DFT results

α-cristobalite SiO2(101) with 4.9 single silanols per nm², O atom (in Cl3H2Hf2O3; bonded to 2 Hf) of the adsorbed product of the step Hf-O-H* + HfCl4 → Hf-O-HfCl3* + HCl (earlier: HfCl4 binds at O-H and loses Cl as HCl, then H2O replaces the grafted group's Cl with OH, releasing HCl (three times)), coverage 0.61 per nm² / r2SCAN ΔSCF on r2SCAN+rVV10 geometries (remark: its lab check passed, but had no case like this; the product may have lower forms) / O 1s XPS peak position on a binding-energy scale zeroed at the adsorbate-free surface's vacuum level and calibrated with one measured line 536.41 eV / ΔBE(O 1s) vs. the substrate peak -1.56 eV / initial-state part of BE(O 1s) − BE(substrate O 1s) -0.45 eV / final-state term of ΔEB(O 1s) relative to the substrate peak -1.11 eV